Calculated properties

PBE run on hafnium titanium nitride Hf2TiN3 in P-3m1, trigonal, (10-10) facet, 10.9-Å-thick slab finished: density of electronic states g(E) within roughly 0.2 eV on either side of the Fermi level = 0.380 states/eV per atom